DFT results

fluorite-type SnO2, keeping the ZrO2 lattice; GGA-PBEsol; average electron effective mass: 0.12 m_0; vs expt.: unstrained SnO2 (P42/mnm): electron mass 0.3 m_e (density-of-states)
Cs2SrSnCl6 [P4/mmm]; GGA-PBE; average electron effective mass: 0.29 m_0
Rb3Ca2Cl7 [I4/mmm], +2% biaxial strain in the (110) plane, other dimensions held; GGA-PBEsol; average electron effective mass: 0.44 m_0
Ba3CaTa2O9 [P63/mmc]; AM05; average electron effective mass: 0.86 m_0
Cu2InAlSe4 [I-4]; GLLB-SC; average electron effective mass: 0.11 m_0
Mo2Se3Te [P-3m1]; r2SCAN meta-GGA (remark: doubtful); average electron effective mass: 0.63 m_0
cubic BAs [F-43m], +2.25% shear strain between [110] and [001]; r2SCAN meta-GGA (remark: doubtful); average electron effective mass: 0.29 m_0
CdHgBr4 [P-4m2]; PBE+D3; average electron effective mass: 0.31 m_0
Li2TaNbO6 [R3], at 3 GPa; GGA-PBEsol (remark: doubtful: the result may have an error that comes from the set-up or the analysis); average electron effective mass: 1.26 m_0
GeSiO4 [P21/c]; DFT-LDA; average electron effective mass: 0.38 m_0
ScAlO3 [R3c]; r2SCAN meta-GGA (remark: doubtful); average electron effective mass: 2.72 m_0
ZnSn3O4 [P4mm]; rev-vdW-DF2; average electron effective mass: 0.57 m_0
LiZnPS4 [I-4]; mBJ; average electron effective mass: 1.35 m_0
In4Ga3AlN8 [Pm]; GGA-PBE; average electron effective mass: 0.08 m_0
HfZrO4 [Pmmn], +2.25% [100]/[001] shear strain; GGA-PBEsol (remark: doubtful: the differences between the cells may be largely numerical noise or rounding); average electron effective mass: 0.89 m_0
GeSi2O6 [C222], -0.5% [100] uniaxial strain; GLLB-SC; average electron effective mass: 0.60 m_0
MgCr2O4 [Cmc21], +1% [001] uniaxial strain; vdW-DF-C09; average electron effective mass: 2.12 m_0
SnGeO4 [F-43m]; LAK; average electron effective mass: 0.33 m_0
TeBr2 [P42/mnm], pressure: 1 GPa; rev-vdW-DF2; average electron effective mass: 0.34 m_0
Zn2HfGeO6 [R3]; GGA-PBEsol; average electron effective mass: 0.30 m_0
HfZrTi2O8 [Cmm2], +0.5% [100] uniaxial strain; GGA-PBEsol (remark: doubtful: the result may have an error that comes from the set-up or the analysis); average electron effective mass: 1.90 m_0
Si2GeN4 [P21/m]; GFN1-xTB (tight binding); average electron effective mass: 0.98 m_0
SnGeSi4 [Imm2]; GGA-PBE; average electron effective mass: 0.29 m_0
Pb2HfTiO6 [R3m]; GGA-PBEsol; average electron effective mass: 1.18 m_0
Pb2ZnO3 [P4mm]; DFT-LDA; average electron effective mass: 0.39 m_0
AlAs [Pa-3]; GGA-PBEsol; average electron effective mass: 0.04 m_0; vs expt.: AlAs (zincblende, F-43m): electron mass 0.35 m_e (X minimum)
Al2TaSbO8 [P2]; GGA-PBE; average electron effective mass: 0.61 m_0
MgCdSn2O6 [R3]; PBEsol+D3; average electron effective mass: 0.22 m_0
H4AsF [P63mc]; r2SCAN+D4; average electron effective mass: 0.60 m_0
SnWO5 [I4mm]; r2SCAN+rVV10; average electron effective mass: 1.32 m_0
BeBrCl [Ima2], ε = +2% along [001], all other strain components zero; GLLB-SC; average electron effective mass: 0.51 m_0
CdSnO3 [C2/m], -1% biaxial strain in the (010) plane; DFT-LDA; average electron effective mass: 0.13 m_0